DFT results

1. homogeneous gas-phase protolytic reaction between SnCl₄ and HCOOH producing Sn(HCOO)Cl₃ and HCl: ωB97M-V//ωB97X-D3(BJ) (remark: this method missed its lab check on activation energies) ΔH‡ (298 K, singlet path, vs. separated reactants) 42.9 kJ/mol
2. the gas-phase reaction BH2(NHtBu) → BH2(NH2) + Me2C=CH2: ωB97M(2)//PBE0-D3(BJ) (remark: not checked against measurements) one-step enthalpic barrier at 298 K 340.8 kJ/mol
3. gas-phase reaction between WF₆ and SiCl₃ yielding WF₅ and SiCl₃F by abstraction: PBE0-D3(BJ)//ωB97X-D3(BJ) (remark: the same calculation in ωB97M-V missed its lab check on activation energies; strong spin-orbit coupling is left out) enthalpy of activation at 298 K (doublet pathway, from separated reactants) 3.0 kJ/mol
4. gas-phase reaction Al(C2H5)2Cl → AlH(C2H5)Cl + C2H4: CCSD(T)//PBE0-D3(BJ) (remark: the same calculation in ωB97M-V missed its lab check on main-group barriers) enthalpy barrier at 298 K for one step 141.8 kJ/mol
5. gas-phase abstraction Cu(iPr-amd) + Cl → Cu(CH3CH(CH3)NC(CH3)NC(CH3)CH3) + HCl, iPr-amd: N,N'-diisopropylacetamidinate: r2SCAN-D4//ωB97X-D3(BJ) (remark: the same calculation in ωB97M-V missed its lab check on activation energies; the saddle lies below the separated products) enthalpy of activation at 298 K (doublet pathway, from separated reactants) -178.8 kJ/mol
6. gas-phase protolysis Al(CH3CH(CH3)O)(CH3)2 + HCl → Al(CH3CH(CH3)O)(CH3)Cl + CH4: PW6B95-D3(BJ)//ωB97X-D3(BJ) (remark: the same calculation in ωB97M-V missed its lab check on activation energies) ΔH‡ (298 K, singlet path, vs. separated reactants) 3.5 kJ/mol
7. gas-phase reaction Ti(OMe)3(OEt) → TiH(OMe)3 + MeCHO: CCSD(T)//PBE0-D3(BJ) (remark: not checked against measurements; the saddle lies below the separated products) one-step enthalpic barrier at 298 K 204.4 kJ/mol
8. gas-phase reaction Al(C2H5)2(EtCp) → Al(C2H5)2(CH3) + cyclo[C(CH2)CHCHCHCH]: CCSD(T)//PBE0-D3(BJ) (remark: the same calculation in ωB97M-V missed its lab check on main-group barriers; a bond opens before this saddle, over an unknown barrier) enthalpy barrier at 298 K for one step 193.2 kJ/mol
9. gas-phase reaction AlMe2(nPr) → AlHMe2 + propene: ωB97M(2)//PBE0-D3(BJ) (remark: the same calculation in ωB97M-V missed its lab check) one-step enthalpic barrier at 298 K 120.4 kJ/mol
10. gas-phase oxidative addition Ru(cymene) + NH3 → RuH(cymene)(NH2), cymene: p-cymene: PW6B95-D3(BJ)//ωB97X-D3(BJ) (ωB97X-V for some structures) (remark: the same calculation in ωB97M-V missed its lab check on activation energies) ΔH‡ (298 K, singlet path, vs. separated reactants) 20.5 kJ/mol
11. the gas-phase reaction Si(CH3)3(OC(CH3)(CHC(CH3)(O))) → Si(CH2)(CH3)(OC(CH3)(CHC(CH3)(O))) + CH4: r2SCAN+rVV10//PBE0-D3(BJ) (remark: the same calculation in ωB97M-V missed its lab check on main-group barriers) enthalpy barrier at 298 K for one step 282.5 kJ/mol
12. gas-phase reaction SeF2 + NH3 → SeF(NH2) + HF: PBE0-D3(BJ) (remark: not checked against measurements; the barrier from the reactants' complex may be much higher) ΔH‡ (298 K), one step, relative to separated reactants 79.5 kJ/mol, single-step activation entropy from isolated reactants at T = 298 K, p = 1 bar -151 J/(mol K)
13. gas-phase reaction In(iPr-fmd)3 + H2O → In(OH)(iPr-fmd)2 + HiPr-fmd, iPr-fmd: N,N'-diisopropylformamidinato: ωB97M(2)//ωB97M-V (remark: not checked against measurements; the saddle lies below the separated products; the reactants first form a complex; the barrier from the reactants' complex may be much higher) ΔH‡ (298 K), one step, relative to separated reactants -31.5 kJ/mol
14. the gas-phase addition OsO4 + HCHO → OsO2(HCOO)(OH): PBE0-D3(BJ)//ωB97X-D3(BJ) (remark: not checked against measurements) ΔH‡ (298 K, singlet path, vs. separated reactants) 78.9 kJ/mol
15. gas-phase reaction Ru(EtCp)2 + Si(NH2)4 → Ru(NHSi(NH2)3)(EtCp) + EtCpH, second reactant: a molecular model of an amino group; surface modeled: silicon nitride; EtCpH: 1-ethylcyclopentadiene: ωB97M-V//ωB97X-D3(BJ) (remark: not checked against measurements; the saddle lies below the separated products; another of the model's groups binds in the highest saddle, which may lie too low) ΔH‡ (298 K, singlet path, vs. separated reactants) 195.0 kJ/mol
16. gas-phase reaction Ti(N(CH3)2)4 → Ti(CH3NCH2)(N(CH3)2)2 + HN(CH3)2: r2SCAN-D4//PBE0-D3(BJ) (remark: the same calculation in ωB97M-V missed its lab check on main-group barriers; the saddle lies below the separated products) enthalpy barrier at 298 K for one step 139.3 kJ/mol
17. gas-phase reaction MoO2Br2 + HOSiH2OSiH2OH → MoO2(OSiH2OSiH2OH)Br + HBr, second reactant: a molecular model of a pair of neighbouring silanols; surface modeled: silica: ωB97M-V//ωB97X-D3(BJ) (remark: not checked against measurements; a proton relay through the neighboring OH wasn't searched, and can be far lower; another of the model's groups binds in the highest saddle, which may lie too low) ΔH‡ (298 K, singlet path, vs. separated reactants) -1.2 kJ/mol
18. the gas-phase reaction MoOBr3 + H2 → Mo(O)HBr2 + HBr: ωB97M-V//PBE0-D3(BJ) (remark: not checked against measurements) ΔH‡ (298 K), one step, relative to separated reactants 99.3 kJ/mol, one-step Gibbs free energy barrier at 298 K and 1 bar relative to the separated reactants 132 kJ/mol, one-step Gibbs free energy barrier at 500 K and 1 bar relative to the separated reactants 156 kJ/mol, one-step Gibbs free energy barrier at 700 K and 1 bar relative to the separated reactants 179 kJ/mol
19. homogeneous gas-phase protolytic reaction between GaF₃ and HCOOH producing Ga(HCOO)F₂ and HF: ωB97M-V//ωB97X-D3(BJ) (remark: this method missed its lab check on activation energies; the saddle lies below the separated products) ΔH‡ (298 K, singlet path, vs. separated reactants) -65.0 kJ/mol
20. gas-phase reaction InMe2(OiPr) → InMe2(OH) + propene: CCSD(T)//PBE0-D3(BJ) (remark: not checked against measurements) one-step enthalpic barrier at 298 K 253.3 kJ/mol
21. the gas-phase abstraction TiBr4 + H → TiBr3 + HBr: r2SCAN-D4//ωB97X-D3(BJ) (remark: the same calculation in ωB97M-V missed its lab check on activation energies) enthalpy of activation at 298 K (doublet pathway, from separated reactants) -3.4 kJ/mol
22. the gas-phase reaction Si2Cl6 + HF → Si(SiCl3)FCl2 + HCl: PBE0-D3(BJ) (remark: not checked against measurements; the barrier from the reactants' complex may be much higher) ΔH‡ (298 K), one step, relative to separated reactants 95.9 kJ/mol, single-step activation entropy from isolated reactants at T = 298 K, p = 1 bar -131 J/(mol K)
23. gas-phase reaction AlH2(NEtMe) → AlH3 + MeN=CHMe: r2SCAN-D4//PBE0-D3(BJ) (remark: not checked against measurements; the saddle lies below the separated products) one-step enthalpic barrier at 298 K 123.0 kJ/mol
24. the gas-phase silylation ZrF4 + Si2H6 → Zr(SiH3)F3 + SiH3F: CCSD(T)//ωB97X-D3(BJ) (remark: not checked against measurements; its basis overbinds saddles with such heavy atoms, so the barrier is probably too low) ΔH‡ (298 K, singlet path, vs. separated reactants) 139.6 kJ/mol
25. gas-phase reaction Ti(iBu)(NMe2)3 → TiH(NMe2)3 + Me2C=CH2: CCSD(T)//PBE0-D3(BJ) (remark: not checked against measurements) one-step enthalpic barrier at 298 K 135.9 kJ/mol
26. the gas-phase silylation SiH(CH3)3 + SiH4 → CH3Si(CH3)2SiH3 + H2: CCSD(T)//ωB97X-D3(BJ) (remark: not checked against measurements) ΔH‡ (298 K, singlet path, vs. separated reactants) 315.2 kJ/mol
27. gas-phase formation of Zr(SiH₃)Cl₃ and SiH₃Cl from ZrCl₄ and Si₂H₆ by silylation: PBE0-D3(BJ)//ωB97X-D3(BJ) (remark: not checked against measurements) ΔH‡ (298 K, singlet path, vs. separated reactants) 132.4 kJ/mol
28. the gas-phase ligand exchange MoH2Cp2 + SiH2Cl2 → MoHCp2Cl + SiH3Cl: PW6B95-D3(BJ)//ωB97X-D3(BJ) (remark: not checked against measurements) ΔH‡ (298 K, singlet path, vs. separated reactants) 116.7 kJ/mol
29. homogeneous gas reaction MoO₂Cl₂ + H₂O → MoO(OH)₂Cl₂ (addition route): PW6B95-D3(BJ)//ωB97X-D3(BJ) (remark: not checked against measurements) ΔH‡ (298 K, singlet path, vs. separated reactants) 73.9 kJ/mol
30. homogeneous gas-phase protolytic reaction between MoOCl₄ and N₂H₄ producing MoO(NH₂NH)Cl₃ and HCl: r2SCAN-D4//ωB97X-D3(BJ) (remark: the same calculation in ωB97M-V missed its lab check on activation energies) ΔH‡ (298 K, singlet path, vs. separated reactants) -38.1 kJ/mol
31. gas-phase reaction Ge2H6 + H2O → GeH3(OH) + GeH4: CCSD(T)//PBE0-D3(BJ) (remark: not checked against measurements; the barrier from the reactants' complex may be much higher) ΔH‡ (298 K), one step, relative to separated reactants 200.9 kJ/mol
32. gas-phase reaction S(NEt2)2 → S(NHEt)(NEt2) + C2H4: ωB97M-V//PBE0-D3(BJ) (remark: not checked against measurements) one-step enthalpic barrier at 298 K 282.3 kJ/mol, one-step activation free energy at 298 K and 1 bar 284 kJ/mol, one-step activation free energy at 500 K and 1 bar 284 kJ/mol, one-step activation free energy at 700 K and 1 bar 283 kJ/mol